[hybrid DFT (HSE06)] monoclinic HfSSe (space group P2₁/m), -0.8% uniaxial strain along [001]: calculated smallest direct gap = 1.426 eV
[hybrid DFT (HSE06)] orthorhombic TaFeO₄ (space group F222): magnetization M = 0.00 Bohr magnetons per atom